Simulation summary

formula, symmetry, method, result
La2RuGa6, Fm-3m, DFT (r2SCAN), La 5d contribution to N(E_F) in states per eV per La atom 0.59; La 4f contribution to N(E_F) in states per eV per La atom 0.12; Ru 4d contribution to N(E_F) in states per eV per Ru atom 1.88; Ga 4s contribution to N(E_F) in states per eV per Ga atom 0.039; Ga 4p contribution to N(E_F) in states per eV per Ga atom 0.33
NiRh3, Pmmm, DFT (r2SCAN), Ni 3d contribution to N(E_F) in states per eV per Ni atom 1.30; Rh 4d contribution to N(E_F) in states per eV per Rh atom 1.36
YScCTe, P-6m2, DFT (r2SCAN), Y 4d contribution to N(E_F) in states per eV per Y atom 0.16; Sc 3d contribution to N(E_F) in states per eV per Sc atom 0.21; C 2p contribution to N(E_F) in states per eV per C atom 0.037; Te 5s contribution to N(E_F) in states per eV per Te atom 0.001; Te 5p contribution to N(E_F) in states per eV per Te atom 0.13
La5Al2As, I4/mcm, DFT (r2SCAN), La 5d contribution to N(E_F) in states per eV per La atom 1.04; La 4f contribution to N(E_F) in states per eV per La atom 0.11; Al 3p contribution to N(E_F) in states per eV per Al atom 0.33; As 4s contribution to N(E_F) in states per eV per As atom 0.008; As 4p contribution to N(E_F) in states per eV per As atom 0.092
BaZn11Al, C2/m, DFT (r2SCAN), Ba 5d contribution to N(E_F) in states per eV per Ba atom 0.52; Zn 3d contribution to N(E_F) in states per eV per Zn atom 0.005; Al 3p contribution to N(E_F) in states per eV per Al atom 0.26
Zr2MnAl3, P63/mmc, DFT (r2SCAN), Zr 4d contribution to N(E_F) in states per eV per Zr atom 0.85; Mn 3d contribution to N(E_F) in states per eV per Mn atom 0.49; Al 3p contribution to N(E_F) in states per eV per Al atom 0.12
Pd2Pt2Au3, C2/m, DFT (r2SCAN), Pd 4d contribution to N(E_F) in states per eV per Pd atom 0.69; Pt 5d contribution to N(E_F) in states per eV per Pt atom 1.11; Au 5d contribution to N(E_F) in states per eV per Au atom 0.15
CrPd9Zn2, P4/mmm, DFT (r2SCAN), Cr 3d contribution to N(E_F) in states per eV per Cr atom 1.30; Pd 4d contribution to N(E_F) in states per eV per Pd atom 1.08; Zn 3d contribution to N(E_F) in states per eV per Zn atom 0.009